DFT results

r2SCAN gives reduced-density amorphous InGaZnO₄ (ρ = 5.53 g cm⁻³) (undefected) (remark: such values missed their lab check, which had only other elements; a learned potential made the glass) a ¹¹⁵In NMR quadrupolar coupling C_Q (mean absolute value, averaged over 8 melt-quench models) of 206 MHz, a ¹¹⁵In NMR quadrupolar coupling C_Q (mean absolute value, minimum over 8 melt-quench models) of 188 MHz, an upper end of the range of mean ¹¹⁵In C_Q magnitudes across 8 quenched samples of 226 MHz and a scatter (1σ) of the mean size of the quadrupole coupling C_Q of ¹¹⁵In (over 8 quenched samples) of 12 MHz.